Computed values

Q: What does DD-PBE0 give for ordered Rb1.5K0.5CuAs (space group Pm, monoclinic)?
A: The calculated E_gap is 1.8 eV.

Q: What does r2SCAN+rVV10 give for Cs3SO4H (space group P-43m)?
A: The hole effective mass (harmonic mean over directions) is 0.545 m0.

Task: estimate the rVV10 result for C9H5N (space group P-1) (+1.5% biaxial strain in the (001) plane).
Answer: calculated E_gap 2.8 eV

Task: estimate the HSE06 result for ordered LiAuSe0.5S0.5 (space group C2/m, monoclinic) (biaxially strained by -0.5% in the (010) plane) (remark: doubtful: two programs disagree under PBEsol).
Answer: a 10.56 angstrom, length of lattice vector b 4.649 angstrom, c-axis lattice parameter 11.64 angstrom and maximum distance from Li to its first-shell neighbors 3.029 angstrom

Q: What does r2SCAN give for ordered Cd0.4Mg0.6S0.6Se0.4 (space group Imm2, orthorhombic) (biaxially strained by +0.8% in the (010) plane)?
A: The maximum distance from Cd to its first-shell neighbors is 2.644 angstrom and the strain perpendicular to the (010) plane is -0.747 %.

Task: estimate the r2SCAN result for ordered Fe3Sn0.5Si0.5 (space group P4/mmm, tetragonal) (+3.6% [110] uniaxial strain).
Answer: magnetic moment 1.7 μB per atom

Task: estimate the HSE06 result for Al3In3As4P2 (space group Cm, monoclinic) (pressure: 1.5 GPa).
Answer: calculated Eg^dir 1.782 eV

Task: estimate the r2SCAN result for ordered Zn0.5Hg0.5S0.5Se0.5 (space group P3m1, trigonal) (biaxially strained by -1.5% in the (10-10) plane).
Answer: frequency of the lowest Γ-point optical mode (negative values denote imaginary frequencies) 32.05 cm^-1

Q: What does PBEsol give for NiCo3Ru3 (space group I4mm, tetragonal) (biaxially strained by -1.5% in the (001) plane)?
A: The cell volume per atom is 12 Å^3/atom.

Q: What does GFN1-xTB (tight binding) give for W2NbS5Te (space group Cm, monoclinic)?
A: The average DOS within approximately ±0.2 eV of the Fermi level is 0.732 states/eV per atom.

Q: What does r2SCAN give for YbCs2BrCl3 (space group Cmme, orthorhombic)?
A: The electron effective mass m* is 0.43 m0.

Q: What does MACE-MPA-0+D3(BJ) (machine-learned potential) give for fergusonite NbLuO4 (space group C2/c, monoclinic) (+1% [010] uniaxial strain)?
A: The strain energy per atom is 0.720 meV atom⁻¹ and the applied uniaxial stress (σ > 0 for tension) is 1.907 GPa.

Q: What does PET-OMat-S (machine-learned potential) give for Fe2Se3 (space group R-3)?
A: The cell volume per atom is 17 Å^3/atom.

Task: estimate the PET-OMAD-S (machine-learned potential) result for HfRh5 (space group Cmmm) (+3% biaxial strain in the (100) plane, other dimensions held).
Answer: strain energy per atom 39.45 meV atom⁻¹ and mean in-plane normal stress in the tension-positive convention 14.00 GPa

Q: What does HSE06 give for AuLaSe (space group P4/nmm, tetragonal) (remark: doubtful: it includes the strain energy of another functional's geometry)?
A: The formation energy is -1.3 eV atom⁻¹.

Q: What does r2SCAN give for AgRbSiCl6 (space group P312, trigonal)?
A: The calculated E_gap is 3.1 eV.